{"formula": "Hf2Zr2Al3", "sg": "#191", "case": "under biaxial strain of +2% in the (0001) plane", "xc": "N12-SX", "calculated band gap [eV]": 0.00}
{"formula": "CuTa2O6", "sg": "Cmmm", "xc": "PBEsol+DMFT", "calculated band gap [eV]": 2.38, "experiment": "CuTa2O6 (phase not stated): band gap = 2.4 eV"}
{"formula": "AuRhGeS4", "sg": "#74", "case": "under biaxial strain of -0.75% in the (100) plane", "xc": "HSE06", "calculated band gap [eV]": 1.41}
{"formula": "rhombohedral S", "case": "under biaxial strain of -2.25% in the (11-20) plane", "xc": "r2SCAN+D3(BJ)", "calculated band gap [eV]": 2.06, "experiment": "unstrained S (orthorhombic, Fddd): band gap = 2.6 eV"}
{"formula": "Ba2CaSeO6", "sg": "#225", "xc": "PBEsol+D3(BJ)", "calculated band gap [eV]": 2.56}
{"formula": "MnRh2Ni6", "sg": "#12", "xc": "HSE06", "calculated band gap [eV]": 0.00}
{"formula": "HfZrTaS6", "sg": "#156", "case": "2 GPa", "xc": "HSE06+D3(BJ)", "calculated band gap [eV]": 0.00}
{"formula": "Zr2InN", "sg": "#194", "case": "under biaxial strain of -1.6% in the (0001) plane", "xc": "r2SCAN", "calculated band gap [eV]": 0.00}
{"formula": "SrCaSn2O6", "sg": "#123", "case": "constrained to the BaCaSn2O6 lattice", "xc": "PBEsol+D3", "calculated band gap [eV]": 1.41}
{"formula": "B2 RuGa", "sg": "Pm-3m", "xc": "LDA", "calculated band gap [eV]": 0.00}
{"formula": "SnGeSSe", "sg": "#11", "case": "under biaxial strain of +2% in the (001) plane", "xc": "GW (G0W0@PBEsol)", "calculated band gap [eV]": 1.30}
{"formula": "CsKSnF6", "sg": "P312", "xc": "LDA", "calculated band gap [eV]": 5.42}
{"formula": "LiAlSiGeO6", "sg": "P2", "xc": "PBE0", "calculated band gap [eV]": 7.03}
{"formula": "Pb4Sn2Se5Te", "sg": "#156", "case": "[1-100]–[11-20] shear strain: +3.6%", "xc": "PBEsol", "calculated band gap [eV]": 0.00}
{"formula": "SrCu2O3", "sg": "Pmmn", "case": "at 20 GPa", "xc": "OFR2", "calculated band gap [eV]": 0.00}
{"formula": "BaLaFeTaO6", "sg": "#8", "xc": "r2SCAN", "remark": "doubtful", "calculated band gap [eV]": 0.00}
{"formula": "Y2AgCd", "sg": "P4/mmm", "case": "+2.4% biaxial strain in the (001) plane", "xc": "HSE06", "calculated band gap [eV]": 0.00}
{"formula": "CdZn6Se7", "sg": "R3m", "case": "-0.75% biaxial strain in the (0001) plane", "xc": "PBEsol", "calculated band gap [eV]": 0.82}
{"formula": "CaScAl6", "sg": "P4/mmm", "case": "-1.5% biaxial strain in the (001) plane", "xc": "r2SCAN", "calculated band gap [eV]": 0.00}
{"formula": "Nb2SSe3", "sg": "#156", "xc": "HSE06+D3(BJ)", "calculated band gap [eV]": 0.00}
{"formula": "LiPO2", "sg": "#11", "xc": "HSE06+D3", "calculated band gap [eV]": 4.74}
{"formula": "SiGeS4", "sg": "#164", "xc": "rVV10", "calculated band gap [eV]": 0.49}
{"formula": "C4H5N3Se", "sg": "#2", "case": "3 GPa", "xc": "HSE06+D3", "calculated band gap [eV]": 4.28}
{"formula": "CdZn3S3Te", "sg": "R3m", "xc": "LDA", "calculated band gap [eV]": 0.85}